1. monoclinic YW₂CoO₈ [P2, No. 3]: PBE+U net spin moment 0.17 Bohr magnetons per atom